First-principles data

compound; space group; functional; result
FePO4-II; -; r²SCAN+U; "mean on site force constant (Fe) 242 N/m; mean on site force constant (P) 965 N/m; mean on site force constant (O) 344 N/m"
NbV2O6; P1; r²SCAN+U; "mean on site force constant (Nb) 495 N/m; mean on site force constant (V) 355 N/m; mean on site force constant (O) 227 N/m"